Simulation summary

When the recoil ejection of Hf from the surface of HfO$_2$(-111) in its monoclinic phase, terminated by 2.3 terminal and 2.3 bridging OH per square nanometre, with OH then replaced by F at a density of 4.6 per square nanometre (kick along the outward normal to the Hf atom, which has 5 Hf-O and 2 Hf-F bonds to the surface and lies 1.19 Å below the highest atom, 1.31 nm² cell at 0 K) is calculated with r2SCAN, the mean length of its Hf-O bonds to the surface (before the kick) is 2.12 Å, the mean length of its Hf-F bonds to the surface (before the kick) is 2.36 Å, the Bader charge of the kicked Hf (before the kick) is 2.68 e, the mean Bader charge of the F bonded to it (before the kick) is -0.76 e and the mean Bader charge of the O bonded to it (before the kick) is -1.30 e.